{"formula": "Pb2GeO4", "sg": "I4/mmm", "case": "on the lattice of Ca2GeO4", "xc": "HSE06+BSE", "reflectance at 589 nm [%]": 22.26, "refractive index at 589 nm": 2.787}
{"formula": "ZrGeO4", "sg": "Cmmm", "xc": "HSE06@PBE", "calculated band gap [eV]": 3.21}
{"formula": "Cl1 F3 Pd1 Tl2", "sg": "#38", "xc": "r2SCAN", "hole mass (harmonic mean over directions) [m_e]": 0.998, "shear modulus (Hill average) [GPa]": 8.84, "Young's modulus (Hill average) [GPa]": 23.64, "Poisson's ratio (Hill average)": 0.338, "longitudinal speed of sound in a polycrystal [km/s]": 2.334}
{"formula": "CH3N3O2Se", "sg": "#2", "case": "pressurized to 2 GPa", "xc": "HSE06+D3(BJ)", "calculated band gap [eV]": 4.92}
{"formula": "As1 Mg1 P1 Si1", "sg": "#1", "case": "P1 configuration, 58% heteroatomic pairs", "xc": "HSE06", "energy of formation [eV/atom]": -0.45}
{"formula": "Cr1 Pb1 Rh2", "sg": "#139", "case": "-1% (001) biaxial strain", "xc": "PBEsol+DMFT", "largest lasting moment of a d shell in the paramagnet [μB]": 3.654, "largest instantaneous moment of a d shell [μB]": 3.864}
{"formula": "Pb3 S4 Sn1", "sg": "#15", "case": "under uniaxial strain of -1% in the [001] direction", "xc": "HSE06", "volume [Å³/atom]": 26.0}
{"formula": "As2 B1 Ga3 P1 Sb1", "sg": "#1", "xc": "HSE12s", "calculated band gap [eV]": 1.11}